DFT results

[PBEsol] PtCoSr3O6 (space group No. 167), Al incorporated on the Pt sublattice, 1 in 4: net spin moment of the cell = 13 μB, largest spin moment on one atom = 2.585 μB
[AM05] ordered Cs0.5Li0.5I (space group No. 129), neutral I monovacancy (6-fold site), 64-atom cell: net spin moment of the cell = 1 μB, largest spin moment on one atom = 0.399 μB
[LAK] HfCrRuAl (space group F-43m), neutral Al vacancy, 32-atom cell (remark: doubtful: the moment doesn't fit the electron count, so bands are partly filled on this k-mesh): net spin moment of the cell = 26.04 μB, largest spin moment on one atom = 3.496 μB
[mBJ] layered lithium niobite, Au incorporated on the Nb sublattice, 1 in 8: net spin moment of the cell = 2 μB, largest spin moment on one atom = 0.418 μB
[r²SCAN] SnAu4Sr (space group No. 216), Ni incorporated on the Au sublattice, 1 in 16: net spin moment of the cell = 1 μB, largest spin moment on one atom = 0.734 μB
[r²SCAN] BaVO3Cl (space group Pnma), N substituting for O (2-fold site), 1 in 24: net spin moment of the cell = 1 μB, largest spin moment on one atom = 0.532 μB
[PBEsol] HCuOF (space group No. 14), neutral F monovacancy, 32-atom cell: net spin moment of the cell = 1 μB, largest spin moment on one atom = 0.594 μB
[PBEsol] FeSi2 (iron disilicide) (space group No. 64), Rh incorporated on the Fe sublattice (site 2 of 2), 1 in 8: net spin moment of the cell = 0.998 μB, largest spin moment on one atom = 0.235 μB
[LDA+SOC] PbZnF6 (space group No. 148), Au incorporated on the Zn sublattice, 1 in 4: net spin moment of the cell = 0.909 μB, largest spin moment on one atom = 0.568 μB, largest orbital moment on one atom, in size = 0.390 μB
[AM05] Cs2BrClF2 (space group No. 107), neutral Br monovacancy, 30-atom cell: net spin moment of the cell = 1 μB, largest spin moment on one atom = 0.645 μB
[BEEF-vdW] GaRuSr4O8 (space group No. 65), Na incorporated on the Sr sublattice (site 2 of 2), 12.5% Na (remark: not the ground state): net spin moment of the cell = 5 μB, largest spin moment on one atom = 1.637 μB
[PBEsol+D3(BJ)] AlGa5P6 (space group No. 115), Si incorporated on the Ga sublattice (site 3 of 3), 1 in 20 (remark: doubtful): net spin moment of the cell = 0.400 μB, largest spin moment on one atom = 0.036 μB
[r²SCAN] CaSnO3 (space group Pnma), Fe substituting for Sn, 1 in 8: net spin moment of the cell = 4 μB, largest spin moment on one atom = 3.316 μB
[PBEsol] Sc4Co3Ga (space group P4/mmm), neutral Co vacancy (site 1 of 2), 32-atom cell (remark: doubtful): net spin moment of the cell = 2.908 μB, largest spin moment on one atom = 0.570 μB
[PBEsol] L12 SnPd3, Mo incorporated on the Pd sublattice, 1 in 24 (remark: doubtful: the moment doesn't fit the electron count, so bands are partly filled on this k-mesh): net spin moment of the cell = 2.138 μB, largest spin moment on one atom = 1.094 μB
[MS0] ordered Sn0.5Ge0.5N (space group No. 46), Bi incorporated on the Sn sublattice, 1 in 8 (remark: doubtful): net spin moment of the cell = 0.168 μB, largest spin moment on one atom = 0.025 μB
[r²SCAN+rVV10] ordered In0.4Ga0.6N (space group No. 44), Cd incorporated on the Ga sublattice (site 2 of 2), 1 in 9 (remark: doubtful: the moment doesn't fit the electron count, so bands are partly filled on this k-mesh): net spin moment of the cell = 0.750 μB, largest spin moment on one atom = 0.132 μB
[r²SCAN] CsSnF3 (cesium tin fluoride) (space group No. 62), neutral F monovacancy (site 1 of 3), 40-atom cell: net spin moment of the cell = 1 μB, largest spin moment on one atom = 0.048 μB
[TM] LT-PtTiGe, Be incorporated on the Pt sublattice, 1 in 8 (remark: doubtful: the moment doesn't fit the electron count, so bands are partly filled on this k-mesh): net spin moment of the cell = 1.474 μB, largest spin moment on one atom = 0.200 μB
[optB88-vdW] face-centered cubic iridium, Co at a substitutional site, 3.7% Co (remark: doubtful): net spin moment of the cell = 0.513 μB, largest spin moment on one atom = 0.326 μB
[TASK] double perovskite NaCs2SbCl6, neutral Na self-interstitial, 30-atom cell: net spin moment of the cell = 1.009 μB, largest spin moment on one atom = 0.414 μB
[PBEsol] LuLi3Br6 (space group No. 5), neutral Br monovacancy (site 2 of 3), 30-atom cell: net spin moment of the cell = 1 μB, largest spin moment on one atom = 0.142 μB
[AM05] ZrY2O5 (space group No. 15), neutral Y monovacancy, 32-atom cell: net spin moment of the cell = 3 μB, largest spin moment on one atom = 0.883 μB
[LDA] full-Heusler Ga2RhLi, Fe incorporated on the Rh sublattice, 1 in 8 (remark: doubtful): net spin moment of the cell = 0.816 μB